Calculated properties

alpha-Al2O3 (R-3c), interstitial Cu atom, charge +2, spin 1/2, about Ci symmetry, nucleus: Al with 6 O at 1.82 to 2.08 Å, 2.84 Å from the atom with the most spin, mean of 2 alike
functional: PBEsol on HSE06 geometries
remark: the isotropic part lacks core polarization
a_iso(²⁷Al): -2.42 MHz
²⁷Al dipolar hyperfine coupling b (A∥ = a_iso + 2b): 0.59 MHz

AlN, N vacancy paired with a C atom occupying a N lattice site, charge -1, spin 1/2, about Cs symmetry, nucleus: Al with 3 N at 1.90 to 1.95 Å, with the most spin, mean of 2 alike
functional: DD-PBE0 on HSE06 geometries
remark: the isotropic part lacks core polarization
a_iso(²⁷Al): 165 MHz
²⁷Al dipolar hyperfine coupling b (A∥ = a_iso + 2b): 15.4 MHz